Simulation summary

r2SCAN on HSE06 geometries gives the Ba_Hf-Nb_Hf complex in m-hafnium oxide (charge -2, spin 1/2, about C1 symmetry, nucleus: O with 1 Nb at 1.92 Å, 1 Hf at 1.98 Å and 1 Ba at 2.37 Å, 1.92 Å from the atom with the most spin) (remark: in a test radical the isotropic part was over 25% off the all-electron value) a ¹⁷O isotropic hyperfine coupling constant of 2.25 MHz and an electron–nuclear dipolar coupling constant T for ¹⁷O (A∥ = A_iso + 2T) of -1.47 MHz.